First-principles data

## unsupported (101) nanosheet comprising 5 cationic layers of t-HfO2 (P42/nmc), planes indexed in a 3.6 Å × 3.6 Å × 5.2 Å cell, 3 O → 2 N exchanges at a coverage of 1 per 45 Å² cell on each face
r²SCAN+rVV10 results
remark: not checked against measurements; it may have no barrier to the lower form; only metastable
surface stress along the cell's 7.13 Å edge (positive if tensile): 7.43 N/m
surface stress perpendicular to the cell's 7.13 Å edge (positive if tensile): 2.13 N/m
magnitude of the shear surface stress along the cell's 7.13 Å edge: 0.53 N/m